First-principles data

compound, symmetry, theory, remark, result, experimental value
bilayer with CaFI on top of MoSeS, -, r²SCAN+rVV10 with HSE06 band edges, -, Ec(CaFI) - Ec(MoSeS) 2.56 eV, -
hexagonal Na3P(0001) with a cubic TiN(100) overlayer, -, r²SCAN+rVV10, this method failed a lab check: work of separation, work of separation W_sep 0.494 J/m^2, -
Sc3Si5/BeTe(110) Schottky junction, -, DFT (r2SCAN), -, interfacial energy γ 0.259 J/m^2, -
"fcc Cu(100) with a cubic LuMg(100) overlayer, fit 2", -, r²SCAN+rVV10, -, work of separation W_sep 2.97 J/m^2; shortest interfacial contact distance 2.55 Å; contact potential across the interface -1.35 eV, -
2H-tungsten diselenide, -, r²SCAN+rVV10, -, ρ 9.15 g/cm^3; energy relative to the most stable decomposition products -614 meV/atom; cohesion energy 5.21 eV atom⁻¹, "density = 9.32 g/cm³, cohesive energy = 5.13 eV per atom (heats of formation)"
"Fm-3m ZrO2(111) on Fd-3m C(110), fit 2", -, r²SCAN+rVV10 with HSE06 band edges, -, Ev(ZrO2) - Ev(C) -1.51 eV; Ec(ZrO2) - Ec(C) -1.82 eV, -
rhombohedral In6WO12(0001) with a hexagonal C(0001) overlayer, -, r²SCAN+rVV10, this method failed a lab check: work of separation, work of separation W_sep 0.375 J/m^2, -
tetragonal MgF2(110) with a cubic TiW(110) [bcc (110)] overlayer, -, r²SCAN+rVV10, -, shortest interfacial contact distance 2.05 Å; interface dipole barrier 0.389 eV, -
SrPt2Bi2, P21/m, r²SCAN+rVV10, -, work of adhesion to sapphire(0001) (r2SCAN+rVV10) 1.23 J/m^2; r2SCAN+rVV10 interface energy with α-Al₂O₃(0001) 1.68 J/m^2; wetting ratio Wa/Wc on α-Al₂O₃(0001) from r2SCAN with rVV10 dispersion 0.78, -
"cubic Rb2Se(111) with a tetragonal InGaP2(100) [zincblende (110)] overlayer, fit 3", -, r²SCAN+rVV10, -, work of separation W_sep 0.304 J/m^2; shortest interfacial contact distance 2.66 Å; interface dipole barrier 2.10 eV, -
film of cubic HfPdSn(100) on rhombohedral AgScO2(01-12), -, r²SCAN+rVV10 with HSE06 band edges, -, Ev(HfPdSn) - Ev(AgScO2) 2.39 eV; Ec(HfPdSn) - Ec(AgScO2) -0.556 eV, -
"film of cubic TiPtGe(100) on cubic GaAs(100), fit 2", -, r²SCAN+rVV10 with HSE06 band edges, -, Ev(TiPtGe) - Ev(GaAs) 0.148 eV; Ec(TiPtGe) - Ec(GaAs) 0.347 eV, -
bilayer with CdCl2 on top of GaSe, -, r²SCAN+rVV10 with HSE06 band edges, -, Ec(CdCl2) - Ec(GaSe) -0.190 eV, -
"fcc Cu(111) with an orthorhombic WP2(010) overlayer, fit 3", -, r²SCAN+rVV10, -, work of separation W_sep 2.29 J/m^2; shortest interfacial contact distance 2.16 Å; contact potential across the interface -0.0187 eV, -
film of trigonal SnSe2(0001) on tetragonal TeO2(110), -, r²SCAN+rVV10 with HSE06 band edges, -, Ev(SnSe2) - Ev(TeO2) -0.258 eV; Ec(SnSe2) - Ec(TeO2) -3.12 eV, -
rhombohedral Bi2Te3(0001) with a rhombohedral Ga2O3(0001) overlayer, -, r²SCAN+rVV10, -, work of separation W_sep 0.389 J/m^2; shortest interfacial contact distance 2.77 Å; interface dipole barrier 0.674 eV, -
junction between Si0.3125Ge0.5625Sn0.125 and SiGe (Ge fraction 0.09375) on a (110) Ge substrate, -, HSE06 + spin-orbit coupling, -, Ec(Si0.90625Ge0.09375) - Ec(Si0.3125Ge0.5625Sn0.125) -0.345 eV; Ev(Si0.3125Ge0.5625Sn0.125) - Ev(Si0.90625Ge0.09375) 0.437 eV; theoretical Eg(Si0.3125Ge0.5625Sn0.125) 0.719 eV; theoretical Eg(Si0.90625Ge0.09375) 0.811 eV, -
TiO2(101) (I41/amd) with a rhombohedral GeSb2Te4(0001) overlayer, -, r²SCAN+rVV10, -, work of separation W_sep 0.273 J/m^2; shortest interfacial contact distance 3.03 Å; interface dipole barrier -0.547 eV, -
Pb(001) on AlF3(11−20) (rhombohedral trifluoride structure), -, r²SCAN+rVV10 with HSE06 band edges, -, electron Schottky barrier 0.892 eV, -
LaTiGe3, P63/mmc, DFT (r2SCAN), -, net magnetic moment μ 0.0 μB/atom, -
P63/mmc InSe(0001) on R-3m SrZrN2(10-14), -, r²SCAN+rVV10, -, work of separation W_sep 0.453 J/m^2; shortest interfacial contact distance 3.17 Å; interface dipole barrier 0.993 eV, -
cubic TaN(100) with a tetragonal Nb4N5(001) overlayer, -, r²SCAN+rVV10, -, work of separation W_sep 3.54 J/m^2; shortest interfacial contact distance 2.15 Å; contact potential across the interface -0.0407 eV, -
tetragonal Ga2AsP(001) [zincblende (100)] with a NaCl-type PaAs(100) overlayer, -, r²SCAN+rVV10, -, shortest interfacial contact distance 2.75 Å; interface dipole barrier -0.941 eV, -
orthorhombic LaInO3(110) with an α-Li2O(111) overlayer, -, r²SCAN+rVV10, -, work of separation W_sep 0.848 J/m^2; shortest interfacial contact distance 1.82 Å; interface dipole barrier -0.563 eV, -